Simulation summary

DFT-r2SCAN gives a substitutional Ni impurity at the Ir site (Ni_Ir) in Cu3Au-type TiIr3 (1 in 24) an a of 3.842 Å, an average distance from the impurity site to the 12 nearest atoms of 2.698 Å and a change in cell volume per atom of -0.683 %.
DFT-r2SCAN gives Sr2Zn5Ge3 (space group Cmm2) an a of 6.055 Å, a unit-cell parameter b of 6.061 Å and a c lattice constant of 10.87 Å.
DFT-r2SCAN gives a substitutional vanadium impurity at the Ta site in TaMn2Ga (space group P4/mmm) (1 in 8) (remark: doubtful) an a of 4.047 Å, a c lattice constant of 3.344 Å, an average distance from the impurity site to the 14 nearest atoms of 2.779 Å and a change in cell volume per atom of -0.224 %.
DFT-PBEsol predicts that manganese aluminum boride (Mn2AlB2) (space group P4/mbm) has an a of 5.554 Å and a c lattice constant of 2.796 Å.